crystal, space group, case, method, remark, result
tetragonal Cu₂Pt, I4₁/amd, "(001) face, 22.3 Å film", r2SCAN+SOC, -, D(E) averaged from about 0.2 eV below to about 0.2 eV above E_F 0.497 states/eV per atom
monoclinic ordered RhAs₀.₅Sb₀.₅, P2₁/c, "(001) face, 11.5 Å film", r2SCAN+SOC, -, D(E) averaged from about 0.2 eV below to about 0.2 eV above E_F 0.631 states/eV per atom
tetragonal Ga₄Ca, I4/mmm, "(100) face, 10.8 Å film", LDA, doubtful, D(E) averaged from about 0.2 eV below to about 0.2 eV above E_F 0.350 states/eV per atom
monoclinic ordered PdGe₀.₅Si₀.₅, P2₁, "(100) face, 4.9 Å film", LDA, -, D(E) averaged from about 0.2 eV below to about 0.2 eV above E_F 0.322 states/eV per atom
hexagonal Zr₂BTe, P6₃/mmc, -, r2SCAN, -, D(E) averaged from about 0.2 eV below to about 0.2 eV above E_F 0.482 states/eV per atom; polycrystalline shear modulus in the Voigt-Reuss-Hill approximation 86.65 GPa; polycrystalline Young's modulus (Hill) 210.3 GPa; c11 214.8 GPa; c12 65.69 GPa; c13 75.36 GPa
hexagonal Ni₂W, P6/mmm, "(10-10) face, 3.5 Å film", BEEF-vdW, -, D(E) averaged from about 0.2 eV below to about 0.2 eV above E_F 1.311 states/eV per atom; electron spin polarization in an energy window around E_F -35.47 %; highest spin moment of any atom 0.625 Bohr magnetons
trigonal Al₅Co, P-3m1, "(11-20) face, 8.4 Å film", HISS, doubtful, D(E) averaged from about 0.2 eV below to about 0.2 eV above E_F 0.356 states/eV per atom
tetragonal Ga₂Rh₃V, P4/mmm, -, r2SCAN+SOC, -, D(E) averaged from about 0.2 eV below to about 0.2 eV above E_F 0.468 states/eV per atom
orthorhombic Zn₅VHf₆, Cmmm, "(010) face, 6.9 Å film", r2SCAN, -, D(E) averaged from about 0.2 eV below to about 0.2 eV above E_F 0.649 states/eV per atom; electron spin polarization in an energy window around E_F 12.29 %; highest spin moment of any atom 1.262 Bohr magnetons
trigonal CoFe₄Mn, P3m1, "(11-20) face, 7.3 Å film", PBEsol, doubtful, D(E) averaged from about 0.2 eV below to about 0.2 eV above E_F 1.300 states/eV per atom; electron spin polarization in an energy window around E_F 4.18 %; highest spin moment of any atom 2.857 Bohr magnetons
tetragonal Ru₄TaTi₃, P4/mmm, "(110) face, 8.7 Å film", r2SCAN, -, D(E) averaged from about 0.2 eV below to about 0.2 eV above E_F 0.647 states/eV per atom
monoclinic Au₆Pd₂Cr, C2/m, -, PBEsol, not the ground state, D(E) averaged from about 0.2 eV below to about 0.2 eV above E_F 0.495 states/eV per atom; electron spin polarization in an energy window around E_F 30.49 %; highest spin moment of any atom 3.438 Bohr magnetons
Au6Ag5In, -, "(001) film, about 12 Å thick ({110} on the underlying tetragonal axes), with Cu for the outermost Au", PBEsol, doubtful, D(E) averaged from about 0.2 eV below to about 0.2 eV above E_F 0.321 states/eV per atom
TaMo5, P-3m1, "(11-20) surface, 4.5 Å film", r2SCAN+SOC, -, D(E) averaged from about 0.2 eV below to about 0.2 eV above E_F 1.130 states/eV per atom
hexagonal Nb₃Ti₃GeSi₂, P-62m, "(10-10) face, 5.9 Å film", rev-vdW-DF2, -, D(E) averaged from about 0.2 eV below to about 0.2 eV above E_F 1.271 states/eV per atom
tetragonal PdFeYSi₂, I-4m2, "(100) face, 7.9 Å film", HISS, -, D(E) averaged from about 0.2 eV below to about 0.2 eV above E_F 0.313 states/eV per atom; electron spin polarization in an energy window around E_F 27.18 %; highest spin moment of any atom 2.592 Bohr magnetons